According to HSE06-D3//r2SCAN+rVV10, MeOH adsorbed on hydroxylated monoclinic HfO2(-111), with 2.3 terminal OH and 2.3 bridging OH per nm² (molecular adsorbate, areal density 0.76 nm⁻²) (remark: not checked against measurements) has an adsorption energy, negative when adsorption is favourable of -1.39 eV.
At the r2SCAN+rVV10//rev-vdW-DF2 level, the surface reaction CH<sub>3</sub>C(C)CH<sub>2</sub>_ads → CH<sub>3</sub>C(C)CH_ads + H_ads on single-crystal Ru(10-11) (remark: the same calculation in rev-vdW-DF2 missed its lab check) shows a forward barrier E<sub>a</sub>,fwd, referenced to the adsorbed reactant of 0.31 eV.